Calculations on hexagonal Zr6B4AsN3 (space group #187) with r²SCAN yield a bulk modulus K of 222 GPa.
Calculations on NaTb2Mg2Zr4B10 (space group P-3m1) with r2SCAN+rVV10 yield a bulk modulus K of 103 GPa.
With r²SCAN, we obtain for tetragonal HgBeF4 (space group #88) a bulk modulus K of 105 GPa.
With r2SCAN+rVV10, we obtain for Sc2CrMo2O12 (space group Fmm2) a bulk modulus K of 32 GPa.
Calculations on ScTa2C3 (space group C2/m) with r²SCAN yield a bulk modulus K of 279 GPa.
Calculations on hexagonal Ca3C18F2 (space group #189) with r2SCAN+rVV10 yield a bulk modulus K of 141 GPa.
With r²SCAN, we obtain for La6AgSb5 (space group C2/m) a bulk modulus K of 52 GPa.
With r²SCAN, we obtain for Fe2P-type Pt2Ge (space group P-62m) a bulk modulus K of 191 GPa.
Calculations on orthorhombic Cu2Cd2Zn2GeS7 (space group #44) with r²SCAN yield a bulk modulus K of 71 GPa.
With r²SCAN, we obtain for tetragonal Sr5O4 (space group #87) a bulk modulus K of 68 GPa.
With r²SCAN, we obtain for trigonal Gd17BiO27 (space group #143) a bulk modulus K of 137 GPa.
Calculations on orthorhombic Ce2Y2FeCo3Si4 (space group #35) with r²SCAN yield a bulk modulus K of 77 GPa.